First-principles data

* AlB₃N₂P₂ (P3m1): rev-vdW-DF2 average volume per atom 14 Å3/atom
* TiMoCo₂ intermetallic (Fm-3m): PBE K0 197 GPa
* ZrSiN2O (Cc): r2SCAN calculated bandgap energy 3.8 eV
* VRuO4 (Cmmm): r2SCAN (remark: doubtful: it includes the strain energy of another functional's geometry) formation energy from the elements -1.9 eV/atom